Simulation summary

* La<sub>2</sub>PdAl<sub>4</sub>Ge<sub>2</sub> (I4/mmm, No. 139): DFT (r2SCAN) incompressibility 83 GPa